DFT results

An atomically thin sheet of MnP2SnS6 in No. 5 (1-layer) was studied in r2SCAN+rVV10, where its EA equals 4.12 eV.